First-principles data

formula; space group; case; theory; remark; heat of formation [eV atom⁻¹]
GaₓP₁₋ₓN (x = 0.633); P6₃mc, no. 186; disordered solid solution; r2SCAN; "The cell didn't keep the structure that is given, since its atoms moved up to 2.7 Å from their sites, so its values are those of a distorted form; Its mixing energy is beyond any such alloy's, so the calculation probably failed"; -0.27
HfₓTi₁₋ₓS₃ (x = 0.733); P2₁/m, no. 11; disordered solid solution; r2SCAN+rVV10; -; -1.33
SnₓHf₁₋ₓO₂ (x = 0.619); P4₂/mnm, no. 136; disordered solid solution; r2SCAN; -; -2.58
CaGeMgO₄; Pnma, no. 62; -; r2SCAN; -; -2.69
MoSi2-type Ti2Pd; I4/mmm; -; r2SCAN; -; -0.45
O₂SnV; C2/m, no. 12; -; r2SCAN+U; -; -1.83
double perovskite La₂NiO₆Ru; -; -; r2SCAN; -; -2.51
Ta₂V₀.₇₅Fe₀.₂₅O₆; P4₂/mnm, no. 136; disordered solid solution; r2SCAN+U; -; -2.99